| Formula | Space group | Functional | Volume [Å³/atom] |
|---|---|---|---|
| HfZr2Ti6CN2 | Cm | SCAN+rVV10 | 15.1 |